Calculated properties

compound; symmetry; theory; remark; highest optical phonon frequency at Γ [1/cm]
Bi2ScCrO6; P21/c; r2SCAN+U; without LO-TO splitting; 646